{"formula": "OsSeS", "sg": "Pca21", "xc": "r²SCAN", "density [g/cm³]": 10.20, "energy above competing phases [meV/atom]": 20, "cohesive energy [eV/atom]": 4.87}
{"formula": "Be8CaN6", "sg": "C2/m", "xc": "r²SCAN", "bulk modulus [GPa]": 192}
{"formula": "zinc-blende InP", "sg": "F-43m", "case": "(100) surface", "measured": "InP (F-43m): surface energy 0.86 J/m² (single crystal, (110) face, indentation bend fracture)", "xc": "r2SCAN+rVV10", "surface energy [J/m²]": 1.1}
{"formula": "Al3BaLiN4", "sg": "P42/m", "xc": "r²SCAN", "bulk modulus [GPa]": 138}
{"formula": "CsAlWSi2N5", "sg": "P3m1", "xc": "r2SCAN+rVV10", "energy of formation [eV per atom]": -1.1}
{"formula": "Au3Co2Ta3", "sg": "P4/mmm", "xc": "r²SCAN", "largest atomic moment [μB]": 1.58, "magnetisation [T]": 0.00, "size of the spin polarisation at Fermi level [%]": 0.00, "lead of parallel spins over the best other order [meV per magnetic atom]": -30}
{"formula": "VSb2I2", "sg": "P-3m1", "case": "ion: I, by: vacancy, directions: 1", "xc": "a search for hops corrected in HSE06 (with a learned potential, which alone relaxed some or all structures)", "migration barrier for I by vacancies along the easiest path, by HSE06 [eV]": 1.23}
{"formula": "ZnMg2O3", "sg": "Cmc21", "xc": "HSE06", "energy of formation [eV per atom]": -2.3}
{"formula": "CuGa3P2S2", "sg": "P-4m2", "case": "(001) surface, slab: large", "xc": "the study of adsorption in HSE06+D4 (starting from r2SCAN's structures)", "adsorption energy of CO by HSE06+D4 [eV]": -0.61}
{"formula": "Hg3Rh5Fe2Mn2", "sg": "Pmmm", "xc": "r²SCAN", "energy of formation [eV per atom]": -0.2}
{"formula": "Ga2IrRh", "sg": "P4/mmm", "xc": "r²SCAN", "net moment [μB per atom]": 0.0}
{"formula": "GaWO3(OH)3", "sg": "P63", "xc": "r2SCAN+rVV10", "energy of formation [eV per atom]": -1.7}